{"compound": "tetragonal Sc5RuPd4", "space_group": "P4/mmm, no. 123", "system": "(110) facet, t_film = 6.9 Å", "method": "HSE06", "calculated band gap [eV]": 0.00}
{"compound": "rhombohedral In6TeO12", "space_group": "R-3, no. 148", "system": "S at the O position (2-fold site), doped with 8.33% sulfur", "method": "PBEsol", "optical transition energy (median) [eV]": 6.748}
{"compound": "tetragonal BaAlSiF", "space_group": "P4/nmm, no. 129", "system": "neutral Ba vacancy, pure-element reservoirs, 32-atom supercell", "method": "WC", "remark": "doubtful", "formation energy E_f [eV]": 5.04}
{"compound": "Ti4N3", "space_group": "I4/mmm", "system": "(100) surface, 10.4 Å film", "method": "r²SCAN+D3(BJ)", "calculated band gap [eV]": 0.00}